Computed values

monoclinic ordered Co2AlSi1.5Ge0.5 in Cm, #8, at 5 GPa / r²SCAN / unit cell dimension a 11.38 Å / length of lattice vector b 3.881 Å / unit-cell edge length c 6.729 Å / D_calc 6.183 g cm⁻³ / average nearest-neighbor distance 2.275 Å / shortest bond length from Ge to its first coordination sphere 2.269 Å